First-principles data

[DFT (LDA)] PtIn2GeO6 [R3], uniaxial strain ∥ [0001]: +2.4%: strain energy E_s = 2.201 meV/atom, axial stress under uniaxial loading (tensile positive) = 2.575 GPa
[DFT-r2SCAN] LaRhNiSnSb [P4/nmm]: cell parameter a = 4.437 Å, lattice parameter c = 10.50 Å, density ρ = 8.692 g/cc, ⟨d_NN⟩ = 2.706 Å, shortest La–neighbor distance in the first coordination shell = 3.342 Å, longest La bond length in the first coordination shell = 3.451 Å